DFT results

At the optB88-vdW//rev-vdW-DF2 level, the reaction Al(CH3)2Cl* → Al(CH3)2* + Cl* on Al/Co-terminated CoAl(110) precovered with 14.3 Al per nm² (0.91 nm² cell) (remark: the same calculation in rev-vdW-DF2 missed its lab check on clean surfaces' barriers; it may split as it lands; further bonds break past the saddle) shows an activation barrier from the adsorbed reactant of 0.24 eV.
At the rev-vdW-DF2 level, the reaction IrCp(CO)2* → Ir(CO)2* + (Cp)* on Ir(111) precovered with 5.6 CO per nm² (1.61 nm² cell) (remark: this method missed its lab check on clean surfaces' barriers; an adsorbate's ring lies on the surface, and has nearly left its metal) shows an activation barrier from the adsorbed reactant of 0.52 eV.
According to rev-vdW-DF2, the splitting of surface-bound SiH2I2 into adsorbed SiHI2 and one hydrogen adatom on the silicon-terminated (111) face of NiSi2 precovered with 8.7 chlorine atoms per square nanometer (1.15 nm² of surface per periodic cell) (remark: this method missed its lab check on clean surfaces' barriers; the surface itself rearranges; the layer rearranges into a higher form than its reference, and a lower one may exist) has an activation barrier from the adsorbed reactant of 2.11 eV, an energy of the transition state relative to the gas-phase reactant of 1.74 eV and an energy of the transition state less that on the clean surface, both relative to the gas of 1.61 eV.
According to optB88-vdW//rev-vdW-DF2, COOH* dissociating to CO* + OH* on Al/Cu-terminated θ-CuAl2 (101) (remark: the same calculation in rev-vdW-DF2 missed its lab check; the saddle is mainly another motion than the bond's breaking) has an activation barrier from the adsorbed reactant of 0.64 eV.
At the r2SCAN+rVV10//rev-vdW-DF2 level, SiH3N(CH3)2* → SiH2N(CH3)2* + H* on tetragonal MoSi2(112), Si-terminated, 2.4 (CH3)3CN nm⁻² precoverage (1.65 nm² of surface per periodic cell) (remark: the same calculation in rev-vdW-DF2 missed its lab check on clean surfaces' barriers) shows an activation barrier from the adsorbed reactant of 1.23 eV and an energy of the transition state relative to the gas-phase reactant of 0.84 eV.
According to rev-vdW-DF2, the reaction C2H4* → 2 CH2* on Rh(100) (remark: this method missed its lab check) has an activation barrier from the adsorbed reactant of 1.16 eV and an energy of the transition state relative to the gas-phase reactant of -0.27 eV.
According to r2SCAN+rVV10//rev-vdW-DF2, the reaction Ru(CH2CHCH2)2(cod)* → Ru(CH2CHCH2)(cod)* + CH2CHCH2* on Ru(0001) precovered with 7.5 O per nm² (1.59 nm² cell, cod: 1,5-cyclooctadiene) (remark: the same calculation in rev-vdW-DF2 missed its lab check on clean surfaces' barriers; the saddle is mainly another motion than the bond's breaking) has an activation barrier from the adsorbed reactant of 1.41 eV.
According to optB88-vdW//rev-vdW-DF2, the bond-breaking step CH3NC(CH2)N* → CH2CN* + CH3N* on η2-CuAl(001) (b < c < a) terminated in Al/Cu (remark: the same calculation in rev-vdW-DF2 missed its lab check; the barrier may be too low, as DFT didn't follow the whole path) has an activation barrier from the adsorbed reactant of 1.46 eV.